Calculations on an O atom (neighbours Zn at 1.85 Å (which has 3 O), Ga at 1.90 Å (5 O), Ga at 1.95 Å (4 O); 3.53 Å from the defect) at an O vacancy (charge 0; the missing O was bonded to 1 In, 1 Ga and 1 Zn; nearest metals Ga at 1.5 Å, In at 1.9 Å, Zn at 3.0 Å, Zn at 3.4 Å and Zn at 3.7 Å) in low-density non-crystalline InGaZnO<sub>4</sub> (mass density 5.24 g/cm³) (1 eV broadening, energy scale calibrated to ZnO's measured peak) with LAK with a full core hole on r²SCAN geometries (remark: such values missed their lab check; a learned potential made the glass) yield an E<sub>onset</sub> (O K-edge, σ = 0.25 Mb) of 532.03 eV, an O K-edge XAS intensity-weighted average energy (IWAE, 528–548 eV) of 538.66 eV, an energy of the 1st of 4 peaks in the oxygen K-edge X-ray absorption spectrum of 534.1 eV, an energy position of oxygen K-edge XANES peak 2 of 4 of 535.3 eV, an O K-edge absorption peak energy (3rd of 4 peaks) of 538.1 eV and an O K-edge XANES peak energy (peak 4 of 4) of 544.4 eV.